DFT results

DFT-HSE06 gives Sb2TeI [R-3m] a calculated minimum direct band gap of 0.50 eV.